Simulation summary

r²SCAN run on rhombohedral indium hydroxide (space group R3c, #161) finished: formation energy per atom = -1.33 eV per atom [measured: In(OH)3 (Im-3): formation enthalpy = -895 kJ/mol, or -1.33 eV/atom (298 K)]
VASP (PBEsol with hybrid band edges) run on cubic (3C) SiC with aluminum doping of 10^20.4 cm⁻³, annealed at 1200 °C after growth at 2200 °C, an anion share of 0.5 and a hydrogen pressure of 10^−1 bar (remark: hydrogen from H2 or its compound with the anion, whichever gives it the lower chemical potential; in holes, at the solubility limit) finished: log10 of the maximum achievable doping in cm⁻³ = 20.14
VASP (PBE) run on Au on Pd(100), at 320 K and 0.05 ML/s finished: migration barrier over a descending step = 0.497 eV, log10 of the island density in cm⁻² = 12.71, share of the seed surface remaining bare after 1 ML of growth = 4.02 %, atoms exchanged into the seed = 0.0 %
VASP (PBEsol) run on 10^19.6 cm⁻³ Na-doped SnSe from growth at 700 °C and anion share 1 (remark: in holes, at the solubility limit) finished: log10 of the maximum achievable doping in cm⁻³ = 20.87